Calculated properties

compound, functional, remark, nearest Ge neighbor distance at the minimum-energy binding site [Å], "height h at the preferred adsorption site, above the top atom of the clean surface [Å]", Bader charge at the lowest-energy site [e], "absolute value of the Hirshfeld-projected spin moment on the adatom, most stable site [μB]"
isolated Co adatom on Mo(110) with 25% Ge in the top layer, r2SCAN+rVV10, the added element's arrangement is assumed, 2.35, 1.37, -0.19, 1.88
single tantalum adatom on the clean (100) surface of germanium with a p(2×2) buckled-dimer reconstruction, r2SCAN+rVV10, "it lies within the top layers, so is no ordinary adatom; may depend on the cell and k-mesh", 2.52, -0.33, 1.08, 0.00